Computed values

Q: What does r2SCAN+rVV10 with HSE06 band edges give for the hexagonal MoS2(0001)/orthorhombic SrSi6N8(010) interface?
A: The valence band step from SrSi6N8 to MoS2 is 1.22 eV and the conduction band step from SrSi6N8 to MoS2 is -1.78 eV.

Task: estimate the r2SCAN+rVV10 result for cubic SrN2O6(100) on an anticotunnite Cs2S(001) substrate, fit 2.
Answer: work of interfacial separation 0.344 J/m², shortest distance across the interface 2.93 Å and interface dipole 1.80 eV

Task: estimate the r²SCAN result for Au on a BAs(001) substrate.
Answer: interface energy E_int 0.655 J/m²

Q: What does r2SCAN+rVV10 with HSE06 band edges give for the cubic PbTiO3(100)/cubic BaSnO3(100) interface?
A: The valence band step from BaSnO3 to PbTiO3 is 0.970 eV and the conduction band step from BaSnO3 to PbTiO3 is 1.09 eV.

Q: What does r²SCAN give for Mg2CdSe3 (Cc)?
A: The bulk modulus is 50 GPa.

Task: estimate the r2SCAN+rVV10 result for F-43m CdTe(100) on Pm-3m BaSnO3(100).
Answer: work of interfacial separation 0.860 J/m², shortest distance across the interface 2.23 Å and interface dipole 0.650 eV

Task: estimate the r2SCAN+rVV10 result for orthorhombic Sr2PdO3(001) on a monoclinic SrNb2O6(010) substrate.
Answer: work of interfacial separation 1.14 J/m², shortest distance across the interface 2.11 Å and interface dipole -2.02 eV

Q: What does r2SCAN+rVV10 with HSE06 band edges give for the tetragonal CdSnAs2(101)/zircon-type HfSiO4(100) interface?
A: The valence band step from HfSiO4 to CdSnAs2 is 4.38 eV and the conduction band step from HfSiO4 to CdSnAs2 is -2.72 eV.

Q: What does r2SCAN+rVV10 give for L12-ordered CuAu3(100) on a tetragonal BaTiO3(100) substrate (remark: this method failed a lab check: work of separation)?
A: The work of interfacial separation is 1.37 J/m².

Q: What does r2SCAN+rVV10 give for Cd(0001) on LaScO3(100) (orthorhombic perovskite structure) (remark: this method failed a lab check: a work of adhesion's change between two substrates)?
A: The work of separation (WoS) is 0.690 J/m², the work of adhesion Wad (at most 2γ_metal) is 0.686 J/m² and the contact angle is 60.5 °.

Q: What does r2SCAN+rVV10 give for Pd(001) on ZnGa2O4(001) (spinel structure) (remark: this method failed a lab check: a work of adhesion's change between two substrates)?
A: The work of separation (WoS) is 1.46 J/m², the work of adhesion Wad (at most 2γ_metal) is 1.46 J/m² and the contact angle is 108 °.

Q: What does r2SCAN+rVV10 give for orthorhombic Pd2B(110) on a hexagonal Mg(10-10) substrate?
A: The work of interfacial separation is 2.69 J/m², the shortest distance across the interface is 2.33 Å and the work function of Pd2B minus that of Mg is 0.781 eV.

Task: estimate the r2SCAN+rVV10 result for cubic YH2(111) on a trigonal SnS2(0001) substrate.
Answer: shortest distance across the interface 2.80 Å and interface dipole -2.61 eV

Task: estimate the r2SCAN+rVV10 with HSE06 band edges result for monolayer PbI2 on Os(10-10) (remark: the sheet didn't stay whole; this method failed a lab check: a barrier's change between two contacts, against spectra).
Answer: Schottky barrier to the valence band 1.53 eV

Task: estimate the r2SCAN+rVV10 with HSE06 band edges result for C2/m Ga2O3(100) on Pmc21 AlInN2(010) [wurtzite (10-10)].
Answer: valence band step from AlInN2 to Ga2O3 -1.76 eV and conduction band step from AlInN2 to Ga2O3 -0.105 eV

Task: estimate the r2SCAN+rVV10 with HSE06 band edges result for Pm-3m LiTl(100) on P21/c ZrO2(11-1) (remark: this method failed a lab check: a barrier's change between two metals on one substrate).
Answer: Schottky barrier to the conduction band 0.593 eV and Schottky barrier to the valence band 4.61 eV